formula, space group, system, theory, remark, result
Cu6 O8 Pt1, "P-1, #2", (100) surface, r2SCAN, may be polar, E_surf 1.23 J/m^2
S1 Sc2 Si2 Sr1 Y2, "P4/nmm, #129", -, r2SCAN, -, modulus of elasticity in shear 47 GPa; Young modulus 115 GPa
Li8 Mg1, "I4/mmm, #139", (110) surface, r2SCAN, -, E_surf 0.51 J/m^2
K2 Mg5 O30 Sb8 Sr2 Ti1, "P3, #143", -, r2SCAN, -, mass density 4.92 g/cm3; signed distance to the hull of all other phases (positive above) 32 meV per atom; cohesive energy per atom 4.76 eV per atom
Hf2 Hg1, "P63/mmc, #194", (10-10) surface, r2SCAN, -, E_surf 1.42 J/m^2
monoclinic ZrO2, P21/c, temperature: 1000, "PET-MAD, by classical dynamics at 300 K", -, linear thermal expansion coefficient at 300 K from molecular dynamics with a universal interatomic potential 8.3 ppm/°C
Ni2Rh3, P21/m, (010) surface, RPBE, -, N adsorption energy (RPBE) -0.34 eV; O adsorption energy (RPBE) 0.48 eV; nitrogen adsorption energy minus oxygen adsorption energy calculated with the RPBE functional -0.81 eV
Ag1 At1 Mg26 Se26, "Cm, #8", -, HSEsol, -, mass density 3.52 g/cm3; signed distance to the hull of all other phases (positive above) 53 meV per atom